Crystal & Space group & Case & Method & Remark & Result \\
\hline
Pt3Al & Pm-3m & Rh substituting for Al, 1 in 8 & r2SCAN meta-GGA & - & DOS near E_F (about ±0.4 eV) 0.770 states/eV per atom \\
C15 Ru2Pu & - & neutral point defect Ru_Pu, 24-atom supercell & GGA-PBEsol & doubtful & DOS near E_F (about ±0.4 eV) 2.154 states/eV per atom; spin polarisation in the vicinity of the Fermi level 51.84 %; total magnetization of the cell 26.23 μ_B; largest atomic spin magnetic moment 4.483 μ_B \\
trigonal In3Ni2 & P-3m1 & point defect Na_In (11-fold site), sublattice concentration 1/27 & HSE06 hybrid DFT & - & DOS near E_F (about ±0.4 eV) 0.263 states/eV per atom \\
PdNiGe & P4/nmm & In substituting for Pd, 12.5% In & HSE06 hybrid DFT & - & DOS near E_F (about ±0.4 eV) 0.294 states/eV per atom \\
TiV5W2 & I4/mmm & - & r2SCAN meta-GGA & - & DOS near E_F (about ±0.4 eV) 1.354 states/eV per atom \\
hexagonal Cu4PtLa & P-6m2 & point defect Co_Pt, sublattice concentration 1/6 & r2SCAN+rVV10 & - & DOS near E_F (about ±0.4 eV) 0.458 states/eV per atom \\
Sr2TiOsO6 & Fm-3m & neutral Sr vacancy, 40-atom cell & HSE03 & doubtful: the run may have ended in a false, metastable or unconverged electronic or spin state & DOS near E_F (about ±0.4 eV) 0.430 states/eV per atom \\
monoclinic Sc8As4S3 & C2/m & point defect In_Sc (next to 3 As and 2 S), 6.25% In doping & HSE06 hybrid DFT & - & DOS near E_F (about ±0.4 eV) 0.316 states/eV per atom \\
rhombohedral Ti4ZrN2 & R-3m & neutral point defect V_Zr, 28-atom supercell & GGA-PBEsol & - & DOS near E_F (about ±0.4 eV) 0.823 states/eV per atom \\
B1 HfN & - & point defect Ga_Hf, sublattice concentration 1/16 & r2SCAN-L & - & DOS near E_F (about ±0.4 eV) 0.304 states/eV per atom \\
orthorhombic CuAu3Ba2 & Fmmm & neutral point defect V_Ba (next to 10 Au and 2 Cu), 36-atom supercell & GGA-PBEsol & - & DOS near E_F (about ±0.4 eV) 0.337 states/eV per atom \\
cubic In2Sc6N & Fm-3m & neutral point defect V_In, 36-atom supercell & BEEF-vdW & - & DOS near E_F (about ±0.4 eV) 0.986 states/eV per atom \\
tetragonal NiZrHf2 & P4/mmm & point defect Ta_Hf, sublattice concentration 1/16 & r2SCAN+SOC & - & DOS near E_F (about ±0.4 eV) 0.926 states/eV per atom \\
monoclinic Ag2Au5Pd2 & C2/m & - & GGA-PBEsol & - & DOS near E_F (about ±0.4 eV) 0.326 states/eV per atom \\
trigonal TaZrHfS6 & P3m1 & point defect Cr_Ta, sublattice concentration 1/4 & rVV10 & - & DOS near E_F (about ±0.4 eV) 0.262 states/eV per atom; spin polarisation in the vicinity of the Fermi level 0.89 %; largest atomic spin magnetic moment 2.746 μ_B \\
trigonal TaSi2 & P3_212 & point defect Mo_Ta, sublattice concentration 1/9 & r2SCAN+rVV10 & - & DOS near E_F (about ±0.4 eV) 0.278 states/eV per atom \\